Calculated properties

Within r2SCAN meta-GGA, an O atom (neighbours Zn at 1.99 Å (which has 4 O), In at 2.14 Å (4 O), In at 2.16 Å (4 O), In at 2.38 Å (6 O); 2.74 Å from the defect) at an O vacancy (charge +1; the missing O was bonded to 2 In and 2 Zn; nearest metals In at 2.2 Å, Zn at 2.4 Å, In at 2.5 Å, Zn at 2.6 Å and Ga at 3.7 Å) in amorphous InGaZnO4 of low density (5.24 g/cm³) (remark: a learned potential made the glass; this form is never the stable one in HSE06) is found to have a net s spin on the atom (in its PAW sphere) of 0.007 electrons and a net p spin on the atom (in its PAW sphere) of 0.043 electrons.